Calculated properties

Formula	Space group	Case	Functional	Calculated bandgap energy [eV]
Ba2TiSnO6	P4/mmm	uniaxial [001] strain of +2.4%	r²SCAN	2.19